Na2PdF4 (P21/c)
functional: SevenNet-0 (machine-learned potential)
heat of formation: -2.10 eV atom⁻¹

HfTi2Zr3N4 (Cm)
functional: PET-OMat-S (machine-learned potential)
heat of formation: -1.39 eV atom⁻¹

Pb2Ti2O5S (Amm2, no. 38)
functional: PBE
heat of formation: -2.07 eV atom⁻¹

wurtzite SiC
functional: SCAN
remark: doubtful: it includes the strain energy of another functional's geometry
heat of formation: -0.34 eV atom⁻¹
measured: SiC (3C, F-43m): formation enthalpy -62.7 kJ/mol, or -0.325 eV/atom (298 K)

tetragonal SiS2 (I-42d, no. 122)
functional: PBE+D3
remark: doubtful: it includes the strain energy of another functional's geometry
heat of formation: -0.73 eV atom⁻¹
measured: SiS2 (Ibam): formation enthalpy -250.6 kJ/mol, or -0.8658 eV/atom (298 K)

CsNa2BO3 (Pmmn, no. 59)
functional: SevenNet-l3i5+D3(BJ) (machine-learned potential)
heat of formation: -2.04 eV atom⁻¹

Cs2ZrPAs (Immm)
functional: PBE
heat of formation: -0.27 eV atom⁻¹

In3Sr (P6_3/mmc, no. 194)
functional: PET-OMAD-S (machine-learned potential)
heat of formation: -0.37 eV atom⁻¹

D0a TaNi3
functional: PBEsol
remark: doubtful: it includes the strain energy of another functional's geometry
heat of formation: -0.36 eV atom⁻¹

SnGeO4 (P-42_1m, no. 113)
functional: PBE
remark: doubtful: it includes the strain energy of another functional's geometry
heat of formation: -1.58 eV atom⁻¹

scheelite-type CaSeO4
functional: PBE
heat of formation: -1.49 eV atom⁻¹
measured: CaSeO4 (phase not stated): formation enthalpy -265.25 kcal/mol (298 K)

zircon-type ScPO4 (I41/amd)
functional: SevenNet-l3i5+D3(BJ) (machine-learned potential)
heat of formation: -2.97 eV atom⁻¹

SnGeSb4Te8 (P2/m), sheet, 1 layer
functional: rev-vdW-DF2
heat of formation: -0.10 eV atom⁻¹

Bi2GaAlSb4 (I-42m, no. 121)
functional: PBEsol
heat of formation: 0.17 eV atom⁻¹

GeSb2Se4 (R3m, no. 160), free-standing 2D crystal, number of layers: 1
functional: AM05
remark: doubtful: it includes the strain energy of another functional's geometry
heat of formation: -0.26 eV atom⁻¹

Ge3Sn (P-3m1, no. 164)
functional: MACE-MPA-0 (machine-learned potential)
heat of formation: 0.04 eV atom⁻¹

stishovite (SiO2)
functional: PW91
remark: doubtful: it includes the strain energy of another functional's geometry
heat of formation: -2.59 eV atom⁻¹
measured: formation enthalpy -874.4 kJ/mol (stishovite, 298 K)

InGaAl2 (Pm)
functional: LDA
remark: doubtful: it includes the strain energy of another functional's geometry
heat of formation: 0.12 eV atom⁻¹

TaMoSe4 (Cm, no. 8)
functional: r2SCAN+D3(BJ)
heat of formation: -0.83 eV atom⁻¹

Na2ReI4Br2, free-standing 2D crystal
functional: PBE
remark: doubtful: it includes the strain energy of another functional's geometry
heat of formation: -0.74 eV atom⁻¹

NbW3C4 (Pm-3m, no. 221)
functional: LDA
heat of formation: -0.05 eV atom⁻¹

CaGe2Sn3O6 (Cm, no. 8)
functional: PBE
heat of formation: -1.51 eV atom⁻¹

SrPd2Ge2 (I4/mmm, no. 139)
functional: PBE
remark: doubtful: it includes the strain energy of another functional's geometry
heat of formation: -0.69 eV atom⁻¹

Mo3WS12 (P4, no. 75)
functional: TPSS
remark: doubtful: it includes the strain energy of another functional's geometry
heat of formation: -0.27 eV atom⁻¹